tetragonal Rb$_{2}$CdF$_{4}$ (space group I4/mmm) | DFT-r2SCAN (remark: without LO-TO splitting) | highest optical phonon frequency at Γ: 429 cm⁻¹